Calculated properties

GGA-PBEsol gives tetragonal Bi2 La4 Te1 (space group I4/mmm) a theoretical energy band gap of 0.00 eV.
derived from Berry phases for the Born charges (r2SCAN) predicts that Ca3Fe2Zr2SiO12 (space group I41/acd) has a largest principal component of the Born dynamical charge on zirconium of 6.47 e.
r2SCAN+rVV10 gives orthorhombic Ca1 Se2 Zn1 (space group Pmn21) a D_calc of 4.61 g/cm³ and an E_coh per atom of 3.77 eV per atom.
r²SCAN predicts that Sc3AlO (space group Pm-3m) (spin-orbit: if heavy) has a r2SCAN logarithmically averaged phonon energy ħω_log, with the spin-orbit coupling correction if any of 25.2 meV, an intrinsic London penetration depth from r²SCAN, with any correction for spin-orbit coupling of 63 nm, a ξ_0 (clean limit, r2SCAN + any SOC correction) of 684 nm and a λ × mean-squared phonon energy from r2SCAN (SOC correction included, if any) of 368 meV².
a thermal average over PBEsol's bands (fitted to HSE06's) predicts that rhombohedral In2O3 has a HSE06 conductivity effective mass of electrons of 0.214 m0 and a hole transport effective mass m*_σ from HSE06 bands of 3.570 m0.
DD-RSH-CAM with spin-orbit coupling gives YSc3S6 (space group R-3) a theoretical energy band gap of 3.37 eV.
revTPSS predicts that cubic B6 Co21 Ga2 (space group Fm-3m) has a formation energy per atom of -0.23 eV per atom.
r²SCAN gives hexagonal N1 Ru1 V2 (space group P63/mmc) a shear modulus μ of 143 GPa and a Young modulus of 368 GPa.
strained cells' levels (r2SCAN, without spin-orbit coupling) gives tetragonal chalcocite (Cu2S) a conduction-band deformation potential of 5.9 eV.
r²SCAN gives Ba3Gd2O5(O2) (space group C2/m) a bulk modulus B of 76 GPa.
r²SCAN predicts that the (001) surface of LiNd2S3 (space group C2/m) has a surface formation energy of 0.73 J/m².
r²SCAN gives orthorhombic Ca1 In1 Rh1(112) surface (space group Pnma) a surface formation energy of 0.99 J/m².